First-principles data

ScZn₂BiO₆ (R3, No. 146), neutral vacant Sc site, 40-atom cell, chemical potentials of the pure elements by DFT-PBEsol -> formation energy E_f 13.19 eV
Al₅Ge (Cmmm, No. 65), neutral vacant Ge site, Ge-rich limit, 36-atom supercell by PET-OMAD-S (machine-learned potential) -> formation energy E_f 0.49 eV